[PET-OMAD-S (machine-learned potential)] Pd3Sn in Pmmn: softest optical mode frequency at q = 0 (negative if unstable) = 73.39 1/cm
[HSE12s] SrHgSi in P63/mmc: volume = 26.4 Å^3/atom
[vdW-DF3-opt1] BaHfIrAl in F-43m: softest optical mode frequency at q = 0 (negative if unstable) = 87.99 1/cm
[PBEsol] argutite (germanium dioxide): total energy with respect to the P21/c structure = -94.51 meV/atom
[PBEsol] Pb3ZnS2Se2 in R3m: softest optical mode frequency at q = 0 (negative if unstable) = 24.44 1/cm
[r²SCAN] In3PAs2 in P6_3mc: volume = 27.6 Å^3/atom
[r²SCAN-L] TiAgCu4 in F-43m: density of states N(E) averaged over approximately EF ± 0.2 eV = 0.689 states/eV per atom
[PBEsol] Rh2Sn3Pb in Fmm2, at 3 GPa: volume = 19.5 Å^3/atom